Simulation summary

SiH(NMe2)3 adsorbed on hydroxylated rutile SnO2(110), with 4.7 terminal OH and 4.7 bridging OH per nm², coverage 0.78 per nm², intact by r2SCAN+rVV10 (remark: at best metastable, as a reacted form is lower in r2SCAN+rVV10) → net Bader charge on the adsorbate 0.08 e, vacuum level shift on adsorption -0.43 eV
bixbyite In2O3 (Ia-3), Se on O's site, charge +1, spin 1/2, about C1 symmetry, nucleus: Se with 1 O at 2.36 Å and 4 In at 2.42 to 2.90 Å, part of the defect and with the most spin by HSE06 (remark: this charge is never the stable one; the isotropic part lacks core polarization; in a test radical the isotropic part was over 25% off the all-electron value) → principal ⁷⁷Se hyperfine value (smallest in size) 163 MHz, principal ⁷⁷Se hyperfine value (middle in size) 165 MHz, principal ⁷⁷Se hyperfine value (largest in size) 835 MHz
short-circuited Au/o-ZrO2/Au heterostructure (polar Pca2_1 phase, all layers (111)-oriented), single-domain film of 6 cation layers, sharp interfaces, fcc Au electrodes strained to the film lattice, P relative to cubic fluorite by RPBE on r2SCAN+rVV10 geometries (remark: the same calculation in HSE06 missed its lab check; the electrode is strained by up to 6.8%; an electrode reconstructed) → electron barrier (interface that the polarization points away from) 1.92 eV, electron barrier (interface that the polarization points toward) 1.64 eV, hole barrier (interface that the polarization points away from) 2.03 eV, hole barrier (interface that the polarization points toward) 2.31 eV
clean (110) surface of tungsten, surface W atom (bonded to 10 W, and to Nb and Cl of the adsorbate; level with the adsorbate-free surface's top heavy atom; one of 4 alike) beside reacted NbCl5 (split into Cl2Nb (on W) and 3 × Cl (on W)), surface coverage 0.88 nm⁻² by PBEsol ΔSCF on r2SCAN+rVV10 geometries (remark: its lab check passed, but had no case like this; other products may be lower) → core-level W 4f7/2 binding energy (from the Fermi level, calibrated to one measured line) 31.21 eV, core-level W 4f7/2 binding-energy shift (relative to the substrate's own line) -0.18 eV
5 Ti(CH3)Cl3 (g) + 24 SiH2Cl2 (g) → Ti5Si3 (s) + 21 SiHCl3 (g) + 11 H2 (g) + 5 CH4 (g) by CCSD(T) with measured sublimation enthalpies and rev-vdW-DF2's formation energy of the solid → reaction enthalpy at 298 K -6.71 eV
distorted cubic TaN(100) without adsorbates, surface Ta atom (bonded to 5 N, and to F of the adsorbate; 0.7 Å below the adsorbate-free surface's top heavy atom) beside intact adsorbed CHF3, surface coverage 0.65 nm⁻² by r2SCAN on r2SCAN+rVV10 geometries (remark: the thin slab distorts; the surface is metastable, as it has a lower form) → Bader charge of Ta (ground state) 1.80 e, Bader charge of Ta (with the core hole, counting its charge) 1.30 e
luzonite Ga3AlAs4 (P-43m), Pb on Ga's site, an ordered alloy by G0W0 from r2SCAN + r2SCAN relaxation energies (remark: spin-orbit coupling matters here, and is left out; a charge may not be stable; not converged with the cell's size; not checked against measurements) → transition level above valence band (0/-1) 1.75 eV
InGaZnO4 (P2/m), N on O's site next to N on O's site, Ga and Zn ordered in rows, charge +2, spin 1, on the O site with 2 Ga and 2 Zn at a mean 1.99 Å and the O site with 3 In and 1 Zn at a mean 2.12 Å, about C1 symmetry by HSE06 (remark: the ground state is unsure) → net spin on all the Ga atoms 0.06 electrons, net spin on all the In atoms 0.04 electrons, net spin on all the N atoms 1.65 electrons, net spin on all the O atoms 0.15 electrons, net spin on all the Zn atoms 0.09 electrons